Bi5HfLa3 (space group P6_3/mcm), Ta_Hf, 1 in 4 by PBEsol → density of states within about 0.4 eV of the Fermi level 0.363 states/eV per atom